Al₂InYO₆ (space group #146); RPBE; harmonic average of the effective mass of holes over crystal directions: 1.670 mₑ
BiInCs₂Br₅Cl (space group #107); PBE; harmonic average of the effective mass of holes over crystal directions: 0.113 mₑ
Bi₂Sb₂Se₃Te₃ (space group #6); PBE+D3(BJ) (remark: doubtful: the gap is so narrow that the bands may be inverted); harmonic average of the effective mass of holes over crystal directions: 0.149 mₑ
ZnMgGe₂O₆ (space group #146); PBE (remark: doubtful); harmonic average of the effective mass of holes over crystal directions: 2.476 mₑ
TiZrHfSiO₈ (space group #3); PBEsol (remark: doubtful); harmonic average of the effective mass of holes over crystal directions: 2.885 mₑ
Al₄AsP₂Sb (space group #8); LAK (remark: doubtful); harmonic average of the effective mass of holes over crystal directions: 0.307 mₑ
Ta₂LiNaO₆ (space group #65); PBE; harmonic average of the effective mass of holes over crystal directions: 1.634 mₑ
AgLiS (space group #139); revPBE+D3(BJ); harmonic average of the effective mass of holes over crystal directions: 1.348 mₑ